Calculated properties

vdW-DF2 predicts that La2CuZn4Al3 in P-4m2 has a density of states within about 0.4 eV of the Fermi level of 0.498 states/eV per atom.

AM05 gives Ti2NbAl9 in I4/mmm, tetragonal a density of states within about 0.4 eV of the Fermi level of 0.357 states/eV per atom.

r2SCAN meta-GGA gives a neutral zirconium-on-gallium antisite in Zr4CoGa in P4/mcc, tetragonal (supercell of 24 atoms) a density of states within about 0.4 eV of the Fermi level of 1.129 states/eV per atom.

r2SCAN meta-GGA gives a substitutional platinum impurity at the palladium site in La2PdAs2 in P63/mmc, hexagonal (1 in every 6 substituted) a density of states within about 0.4 eV of the Fermi level of 0.214 states/eV per atom.